Ba₂InO₆Ta (space group Fm3̄m), (100) facet
functional: G0W0 from r2SCAN, with the vacuum from r2SCAN
remark: from the mean of two faces 2.0 eV apart
G0W0 ionization potential: 6.32 eV
electron affinity χ at the G_0W_0 level: -0.06 eV